orthorhombic titanium disilicide (TiSi₂) [Fddd, no. 70], isolated 3.1 nm thick (111) slab, 50-atomic-layer slab, Si termination on both sides, each truncated 0.28 Å above the underlying Si layer, current in the [101̄] direction at 300 K, axes chosen so that a < b < c
functional: PBEsol on rescaled r2SCAN geometries
remark: not checked against measurements; partly reconstructed from the ideal cut
ballistic conductance normalised to width: 17.7 G₀/nm
Sharvin conductance per unit area: 0.443 ×10¹⁵ S/m²
specific ballistic conductance (G/A) divided by its bulk value: 0.757
conductivity relative to bulk at the same constant relaxation time: 0.496

amorphous In-Ga-Zn-O (In:Ga:Zn = 2:1:2), Ga atom (bonded to 4 O at 1.83 to 1.88 Å), pristine, quenched model 7
functional: r2SCAN
remark: such values missed their lab check; a learned potential made the glass
C_Q (e²qQ/h) of ⁷¹Ga: 16.5 MHz
electric-field-gradient (EFG) asymmetry η: 0.42

cubic tantalum (Ta) [Im3̄m, no. 229], Bi replacing Ta at a ⟨100⟩ dislocation of edge character, Burgers vector b = ⟨100⟩, ξ = ⟨011⟩, glide on (011), linear defect density of 1 per 9.3 Å
functional: RPBE on PBEsol geometries
remark: the same calculation in r2SCAN missed its lab check
E_b to the dislocation, positive if attractive: 0.81 eV

Ge(100)-2×1 surface saturated with H–Ge–Ge–OH dimers, all oriented the same way within a row, C atom (in C4H10AlO; bonded to 3 H and Al) of the adsorbed product of the step O-H* + AlMe2(OiPr) → O-AlMe(OiPr)* + CH4, surface coverage 0.78 nm⁻²
functional: r2SCAN on r2SCAN+rVV10 geometries
remark: the product may have lower forms
Q_Bader of C (ground state): -0.76 e
C Bader charge (core-hole state, incl. hole charge): -1.36 e
number of electrons gained by the adsorbate on core-hole formation from Bader analysis, which overestimates the charge transfer: 0.11